Simulation summary

According to rev-vdW-DF2, solid Ti(C4H9Se)2(C5H5)2 (C4H9Se has SMILES CC(C)(C)[Se-]) (molecular solid with C2/c symmetry, 2-formula-unit primitive cell, idealized ordered version of a disordered crystal) (remark: this method missed its lab check on differences between like compounds) has a zero-point energy difference (gas − solid) of 1.2 kJ mol⁻¹.
At the HSE06 on r²SCAN+rVV10 geometries level, P42/nmc Hf0.5Zr0.5O2 containing 3.12% uncompensated V_O per O site (coherent with the (111) plane of the polar phase at 0% biaxial strain, in its own most stable orientation, one SQS supercell (Hf16Zr16O62)) (remark: not checked against measurements) shows a calculated Eg (counting any defect levels) of 1.92 eV.